DFT results

| Crystal | Space group | Method | Result |
|---|---|---|---|
| KCeAgSe3 | P21/m | r2SCAN+rVV10 | NN Ag–Se separation 2.63 angstrom; NN Ce–Se separation 2.80 angstrom; NN K–Se separation 3.34 angstrom |
| Rb2LiCl3 | Cmcm, #63 | r2SCAN+rVV10 | NN Li–Cl separation 2.35 angstrom; NN Rb–Cl separation 3.26 angstrom |